Computed values

| Compound | Symmetry | System | Theory | Result | lab value |
|---|---|---|---|---|---|
| CaTh3As4 | Pm-3m | - | r2SCAN meta-GGA | density 7.93 g/cm³; energy above competing phases -10 meV/atom; cohesive energy 5.54 eV/atom; states at Fermi level 0.32 per eV per atom | - |
| Ti6Si2O | P-62m | - | r2SCAN meta-GGA | density 4.67 g/cm³; energy above competing phases 250 meV/atom; cohesive energy 5.38 eV/atom; states at Fermi level 0.65 per eV per atom | - |
| SmGaSb₂ | C222₁ | - | r2SCAN meta-GGA | density 7.32 g/cm³; energy above competing phases 84 meV/atom; states at Fermi level 0.21 per eV per atom | density = 7.467 g/cm³ (orthorhombic, single crystal, calculated from lattice parameters, X-ray) |
| Na₂IrO₃ | C2/m | - | r2SCAN meta-GGA | density 7.03 g/cm³; energy above competing phases 8 meV/atom; cohesive energy 4.34 eV/atom; states at Fermi level 0.11 per eV per atom | - |
| VMoO₂ | R3̄m | - | r2SCAN meta-GGA | density 7.47 g/cm³; energy above competing phases 544 meV/atom; cohesive energy 5.51 eV/atom; states at Fermi level 0.17 per eV per atom | - |
| Y2ReC2 | Pnma | - | r2SCAN+rVV10 | density 7.82 g/cm³; energy above competing phases -49 meV/atom; cohesive energy 6.98 eV/atom; states at Fermi level 0.38 per eV per atom | - |
| Ca₃Cu₁₂Sn₁₆VO₄₈ | Fmm2 | - | HSE06 hybrid DFT | density 6.66 g/cm³; energy above competing phases 68 meV/atom | - |
| Bi₄Te₅S | R3̄m | - | r2SCAN+rVV10 | density 7.44 g/cm³; energy above competing phases 3 meV/atom; cohesive energy 2.85 eV/atom | - |
| UPtZn | Pnma | - | r2SCAN meta-GGA | density 14.06 g/cm³; energy above competing phases -71 meV/atom; cohesive energy 4.90 eV/atom; states at Fermi level 0.77 per eV per atom | - |
| ScTi₃N | Pm3̄m | spin-unpolarized | r2SCAN meta-GGA | density 4.41 g/cm³; cohesive energy 5.28 eV/atom; states at Fermi level 1.172 per eV per atom | - |
| HgCd₂Te₃ | P3m1 | - | r2SCAN+rVV10 | density 6.46 g/cm³; energy above competing phases 3 meV/atom; cohesive energy 2.21 eV/atom | - |
| IrCuBe2 | Fm-3m | - | r2SCAN meta-GGA | density 11.14 g/cm³; energy above competing phases 46 meV/atom; cohesive energy 5.07 eV/atom; states at Fermi level 0.28 per eV per atom | - |